First-principles data

zincblende zinc sulfide [F4̄3m, cubic], -1.5% biaxial strain parallel to (001) | PBE | softest optical mode frequency at q = 0 (negative if unstable): 267.2 cm⁻¹
lutetium oxyiodide [P4/nmm, tetragonal] | PBE+D3(BJ) | softest optical mode frequency at q = 0 (negative if unstable): 52.80 cm⁻¹ | mean high-frequency relative permittivity: 4.995 | n_∞ (orientational average): 2.235 | n_e − n_o: -0.214
Mg4Ni3 [C2/m] | MACE-MPA-0 (machine-learned potential) | softest optical mode frequency at q = 0 (negative if unstable): 28.96 cm⁻¹
MgCuO₂ [P6̄m2, hexagonal] | PET-OMat-S (machine-learned potential) | softest optical mode frequency at q = 0 (negative if unstable): 183.1 cm⁻¹
cubic gallium arsenide, uniaxial strain ε = +2% along [111] | vdW-DF-cx | softest optical mode frequency at q = 0 (negative if unstable): 250.8 cm⁻¹
Ag₂PbAsI [P3m1, trigonal] | rev-vdW-DF2 | softest optical mode frequency at q = 0 (negative if unstable): 29.55 cm⁻¹
wurtzite HgTe [P63mc], on the lattice of CdTe | MACE-MPA-0 (machine-learned potential) | softest optical mode frequency at q = 0 (negative if unstable): 23.50 cm⁻¹
ordered CdS₀.₅Se₀.₅ [P4/mmm, tetragonal] | PBEsol | softest optical mode frequency at q = 0 (negative if unstable): 25.23 cm⁻¹
ordered GeS₀.₅Se₀.₅ [R3̄m, rhombohedral] | PBEsol | softest optical mode frequency at q = 0 (negative if unstable): -84.25 cm⁻¹
ordered Hg₀.₂₅Cd₀.₇₅S₀.₇₅Se₀.₂₅ [P3m1, trigonal] | PBE | softest optical mode frequency at q = 0 (negative if unstable): 22.68 cm⁻¹
CaCu2O2 [I41/amd] | PBE | softest optical mode frequency at q = 0 (negative if unstable): -26.24 cm⁻¹ | mean high-frequency relative permittivity: 6.405 | n_∞ (orientational average): 2.531
LiInTa2N4 [I-4m2] | PET-MAD-S 1.6 (machine-learned potential) | softest optical mode frequency at q = 0 (negative if unstable): 103.1 cm⁻¹